Calculated properties

Formula & Space group & Case & Theory & Result \\
\hline
HfSTe & C2/m & - & DFT (LDA) & enthalpy of formation -1.29 eV per atom \\
La2GaNiO6 & R-3 & - & DFT-PBEsol & net magnetic moment μ 0.10 μB/atom \\
γ′-GaNi3 & - & - & PBEsol+SOC & density of states within about 0.2 eV of the Fermi energy 0.958 states/eV per atom; largest local spin magnetic moment μ_spin 0.257 μ_B; largest single-atom μ_orb (magnitude) 0.018 μ_B \\
rhombohedral ZnCuIrBa & R3m & - & MACE-MPA-0 (machine-learned potential) & enthalpy of formation -0.18 eV per atom \\
orthorhombic CuNiLaCa & Amm2 & [001] axis strained uniaxially by -1.5% & DFT-r2SCAN & maximum first-shell bond length around nickel 2.524 Å; average lateral strain 0.488 % \\
monoclinic ZnMgCdSSe2 & Cc & - & PBE0-1/3 & volume per atom 24.7 A^3/atom \\
Sr2LuAgF8 & I4/mmm & - & DFT-HSE06 & enthalpy of formation -3.64 eV per atom \\
tetragonal AgFr2SbBr2Cl4 & I4/mmm & - & PET-MAD-S 1.6 (machine-learned potential) & enthalpy of formation -1.46 eV per atom \\